DFT results

N₂S₃O₂ in C2/c, monoclinic by DFT-PBEsol (remark: doubtful: it includes the strain energy of another functional's geometry) -> formation energy from the elements -0.22 eV/atom
Pd₂PtTeS₅ in Cm, monoclinic by rVV10 -> average DOS within approximately ±0.4 eV of the Fermi level 0.303 states/eV per atom, G_VRH 28.83 GPa, VRH Young's modulus 71.18 GPa, max. Γ phonon freq. (computed cell) 318.4 1/cm, ΔE_mix vs. Cm Pt₃TeS₅ and Cm Pd₃TeS₅ -11.12 meV/atom, Poisson's ratio (Hill) 0.234
ordered Hg₀.₂₅Zn₀.₇₅Te in Pmm2, orthorhombic by DFT-PBEsol (remark: doubtful) -> total (electronic + ionic) dielectric constant 14.2
Ca6SeTeS4 in C2 by DFT-PBEsol -> cell volume per atom 24.3 Å3/atom